Calculated properties

formula	space group	method	remark	heat of formation [eV per atom]
ScIn3C3	P63/mmc	SCAN+rVV10	doubtful: it includes the strain energy of another functional's geometry	0.44
ordered Cd0.25Hg0.5Zn0.25O	Cmmm	r²SCAN	-	-0.75
SnNaAs	P63mc	PBEsol+SOC	doubtful: it includes the strain energy of another functional's geometry	-0.31
InZn2Pd3	P4/mmm	PET-MAD-S 1.6 (machine-learned potential)	-	-0.57
GaHgIr2	P42/mmc	LDA	doubtful: it includes the strain energy of another functional's geometry	-0.08
NaTl2SbO4	I-4	GGA-PBEsol	-	-1.15
NiRhAl4	Cmmm	r²SCAN	-	-0.64
In2CuAgSe4	I-42m	r²SCAN	-	-0.54
V2Se3Te	R3m	optB88-vdW	doubtful: it includes the strain energy of another functional's geometry	-0.61
Pd7Ag	Fm-3m	PET-OMAD-S (machine-learned potential)	-	0.00
In2S	C2/m	GGA-PBEsol	-	-0.28
FeIrYB2	I-4m2	GGA-PBEsol	-	-0.61